Calculated properties

We ran r2SCAN+D3(BJ)+SOC on HfScAu<sub>8</sub>Zn<sub>2</sub> (P-1, no. 2) (remark: doubtful: it includes the strain energy of another functional's geometry) and found that its energy of mixing from HfAu4Zn and ScAu4Zn in the C2/m structure is -3.181 meV/atom.